Simulation summary

formula; symmetry; system; functional; formation energy from the elements [eV per atom]
HfZr2TiSi6Se2; Amm2, no. 38; -; r2SCAN meta-GGA; -0.88
PbCe2ThGe4O16; C2, no. 5; -; r2SCAN meta-GGA; -2.44
CsBaMnCrN4; Pbcm, no. 57; -; r2SCAN meta-GGA; -0.69
ordered Sc0.25Ga0.75N; Cmc2_1, no. 36; -; HSE06 hybrid DFT; -0.82
BeThN2; Pnma, no. 62; -; r2SCAN meta-GGA; -1.53
BaLaGaTaN3; Cmcm; -; r2SCAN meta-GGA; -1.33
CoAlO3; R-3; no spin; r2SCAN meta-GGA; -2.27
Be4Al2O7; C222_1, no. 20; -; r2SCAN meta-GGA; -2.92
CdMn3Si2O8; Pmn2_1, no. 31; -; r2SCAN+U; -2.44
KLiMgTe2; P2_1/c, no. 14; -; r2SCAN meta-GGA; -1.23
Ru2MnIn; I4/mmm, no. 139; -; r2SCAN meta-GGA; -0.01
Sr4Zn3Si3O13; P-43n; -; r2SCAN meta-GGA; -2.75
Ho5Th3Os2Al2; F-43m, no. 216; -; r2SCAN meta-GGA; -0.28
SrNb7Mo2NS17; Cm, no. 8; -; r2SCAN meta-GGA; -1.25
GeIr2O6; Cmmm; -; r2SCAN meta-GGA; -1.19
Zr7C3O6; P-31m, no. 162; -; r2SCAN meta-GGA; -2.44
NH4KC2O4·H2O; P-1, no. 2; -; r2SCAN+rVV10; -1.10
GaTi3O8; Immm, no. 71; -; r2SCAN meta-GGA; -2.81
polarite (PdBi); -; -; r2SCAN meta-GGA; -0.26
Sr2ZrSnSi2O10; P21/c; -; HSE06 hybrid DFT; -2.93
Zr6TaIn3C6Bi2; P3m1, no. 156; -; r2SCAN+rVV10; -0.72
Sr2TaO4; I4/mmm, no. 139; -; r2SCAN meta-GGA; -3.06
Tl3TeO3F3; Cm, no. 8; -; r2SCAN meta-GGA; -1.52
SrCaMg4N4; P-3m1, no. 164; -; HSE06 hybrid DFT; -0.76
GdGe26Si26Sb; R3m, no. 160; -; r2SCAN meta-GGA; 0.04
Ni5Cr2O8; P-1, no. 2; -; r2SCAN+U; -1.56
Ni5Rh2Ga; P4/mmm, no. 123; -; r2SCAN meta-GGA; -0.13
MnAu6Al2; P-62m, no. 189; -; r2SCAN meta-GGA; -0.23
Sc9B6N4H4; P3m1, no. 156; -; r2SCAN meta-GGA; -1.27
YCoGa; Pnma, no. 62; -; r2SCAN meta-GGA; -0.46
AuAs11S12Br12; P1, no. 1; -; HSE06+D3; -0.23
CaOs2Ge2; I4/mmm, no. 139; -; r2SCAN meta-GGA; -0.28